crystal & space group & case & theory & lowest optical phonon at the zone centre (negative if imaginary) [cm⁻¹] \\
\hline
CdIn4Sb4S & No. 160 & - & PBEsol & 23.81 \\
MgTi2Sn & P4/mmm & - & r²SCAN & 169.8 \\
NbP2 & No. 12 & uniaxial [010] strain of +3.6% & r²SCAN & 166.0 \\
Li2Ag2TiS4 & C222 & - & HSE06 & -155.7 \\